Simulation summary

We ran PBE+D3(BJ) on WTaS$_4$ [P-3m1, No. 164] (+2.4% biaxial strain parallel to (0001)) (remark: doubtful) and found that its density of states within about 0.4 eV of the Fermi level is 0.325 states/eV per atom.
When Fe$_4$TaHf [P6$_3$mc, No. 186] is calculated with LDA, the density of states within about 0.4 eV of the Fermi level is 1.293 states/eV per atom, the spin polarisation near the Fermi level is -10.62 % and the largest spin moment on one atom is 1.389 μB.
We ran PBE on HfVO4 [P-421m] (-2% biaxial strain in the (001) plane) and found that its density of states within about 0.4 eV of the Fermi level is 0.350 states/eV per atom, its spin polarisation near the Fermi level is 97.84 % and its largest spin moment on one atom is 1.018 μB.
When Ti$_3$VSi$_8$ [Amm2, No. 38] (using the HfTi$_3$Si$_8$ cell parameters) is calculated with PBEsol, the density of states within about 0.4 eV of the Fermi level is 0.447 states/eV per atom.
We ran PBE on NiCoMo$_2$P$_2$ [P-62m, No. 189] (under biaxial strain of +1% in the (0001) plane, other dimensions fixed) and found that its density of states within about 0.4 eV of the Fermi level is 0.678 states/eV per atom, its energy relative to the unstrained cell is 4.171 meV/atom and its mean in-plane stress, positive in tension is 5.592 GPa.
We ran revPBE on NbZrHfN$_3$ [P2$_1$/m, No. 11] and found that its density of states within about 0.4 eV of the Fermi level is 0.337 states/eV per atom.
When Si$_3$C$_2$Ge [P3m1, No. 156] is calculated with PBE, the density of states within about 0.4 eV of the Fermi level is 0.166 states/eV per atom.
We ran rVV10 on Ni$_7$PdGe$_4$Si$_4$ [Pm, No. 6] (+0.75% biaxial strain parallel to (001)) and found that its density of states within about 0.4 eV of the Fermi level is 0.326 states/eV per atom.
We ran PBEsol on TaSiCSn [P3m1, No. 156] (at 15 GPa) and found that its density of states within about 0.4 eV of the Fermi level is 0.652 states/eV per atom.
We ran PBEsol on InBeN [P21/c] and found that its density of states within about 0.4 eV of the Fermi level is 0.090 states/eV per atom, its shear modulus (Hill average) is 51.24 GPa, its Young's modulus (Hill average) is 127.1 GPa, its Poisson's ratio (Hill average) is 0.240, its longitudinal speed of sound in a polycrystal is 5.084 km/s and its transverse speed of sound in a polycrystal is 2.972 km/s.
When Mo$_3$TiS$_4$Se$_4$ [Pmm2, No. 25] (under biaxial strain of +3% in the (010) plane, other dimensions fixed) is calculated with LDA (remark: doubtful: the average over energy may be far from the value at the Fermi level itself, and can even change the other way), the density of states within about 0.4 eV of the Fermi level is 0.343 states/eV per atom.
When In$_4$Ni$_4$Eu$_3$ [I-43m, No. 217] is calculated with PBE, the density of states within about 0.4 eV of the Fermi level is 1.459 states/eV per atom, the spin polarisation near the Fermi level is 58.39 % and the largest spin moment on one atom is 6.738 μB.
When TiNbCo4 [R-3m] (+1.5% shear strain between [1-100] and [0001]) is calculated with PBEsol, the density of states within about 0.4 eV of the Fermi level is 1.415 states/eV per atom, the energy relative to the unstrained cell is 0.962 meV/atom and the shear stress is 1.694 GPa.
We ran PBE on La3Ni4Si4 [Immm] (+1% biaxial strain in the (001) plane, other dimensions held) and found that its density of states within about 0.4 eV of the Fermi level is 0.790 states/eV per atom.
When TaW$_2$VO$_8$ [Cmm2, No. 35] is calculated with LAK, the density of states within about 0.4 eV of the Fermi level is 0.359 states/eV per atom.
When ZnLiC$_{12}$ [P6/mmm, No. 191] is calculated with r²SCAN (remark: doubtful: it relaxed to a cell whose proportions differ from the given one's by over 8%), the density of states within about 0.4 eV of the Fermi level is 0.126 states/eV per atom.
When Al$_{12}$Hf$_3$Sc [P4mm, No. 99] (uniaxially strained by -1% along [001]) is calculated with PBE, the density of states within about 0.4 eV of the Fermi level is 0.297 states/eV per atom, the energy relative to the unstrained cell is 0.911 meV/atom and the uniaxial stress, positive in tension is -1.822 GPa.
When Ga$_2$Mo$_2$HfSc [Amm2, No. 38] is calculated with PBE (remark: doubtful: the average over energy may be far from the value at the Fermi level itself, and can even change the other way), the density of states within about 0.4 eV of the Fermi level is 0.709 states/eV per atom.
We ran PBEsol on titanium(IV) telluride [Pa-3, No. 205] (using the HfTe$_2$ cell parameters) and found that its density of states within about 0.4 eV of the Fermi level is 1.378 states/eV per atom, its spin polarisation near the Fermi level is 23.07 % and its largest spin moment on one atom is 0.289 μB.
We ran PBE on MoTaSe$_4$ [P-3m1, No. 164] (under biaxial strain of +1.5% in the (0001) plane, other dimensions fixed) (remark: doubtful) and found that its density of states within about 0.4 eV of the Fermi level is 0.348 states/eV per atom.
When MoTe2 [P21/m] is calculated with LDA, the density of states within about 0.4 eV of the Fermi level is 0.377 states/eV per atom.
When Cu2SSe [P3m1] is calculated with r²SCAN, the density of states within about 0.4 eV of the Fermi level is 0.309 states/eV per atom.
We ran PBEsol on PbSi5C3Ge3 [Cm] and found that its density of states within about 0.4 eV of the Fermi level is 0.202 states/eV per atom.
When copper(II) telluride [P6$_3$/mmc, No. 194] is calculated with PBE+D3(BJ), the density of states within about 0.4 eV of the Fermi level is 0.327 states/eV per atom.
We ran PBE on MoTiN$_2$ [P-3m1, No. 164] and found that its density of states within about 0.4 eV of the Fermi level is 0.400 states/eV per atom.
When TiVHfN$_3$ [P3m1, No. 156] is calculated with PBE, the density of states within about 0.4 eV of the Fermi level is 0.515 states/eV per atom.
When a sheet of NiO is calculated with LDA (VWN), the density of states within about 0.4 eV of the Fermi level is 1.119 states/eV per atom, the spin polarisation near the Fermi level is -40.41 % and the largest spin moment on one atom is 0.786 μB.
We ran PBE on WTa$_5$N$_6$ [Cm, No. 8] and found that its density of states within about 0.4 eV of the Fermi level is 0.251 states/eV per atom.
We ran PBE on Al$_3$In$_2$CuO$_8$ [Cm, No. 8] (remark: doubtful) and found that its density of states within about 0.4 eV of the Fermi level is 0.111 states/eV per atom and its spin polarisation near the Fermi level is -22.18 %.
We ran r²SCAN on AlTa$_3$C$_2$ [P6$_3$/mmc, No. 194] and found that its density of states within about 0.4 eV of the Fermi level is 0.173 states/eV per atom.
When Nb<sub>2</sub>WTiO<sub>8</sub> [Pmmm] is calculated with PBEsol, the density of states within about 0.4 eV of the Fermi level is 0.521 states/eV per atom.
When Pb$_5$Li$_2$ [P4/mbm, No. 127] is calculated with MS2 (remark: doubtful: the k-mesh, or the interpolation on it, may be too coarse), the density of states within about 0.4 eV of the Fermi level is 0.401 states/eV per atom.